Simulation summary

We ran LDA on ScCoPtAg [Pmmm] (remark: doubtful: it includes the strain energy of another functional's geometry) and found that its formation energy referenced to the P4/mmm phases of ScPt2Ag and ScCo2Ag is 3.407 meV per atom.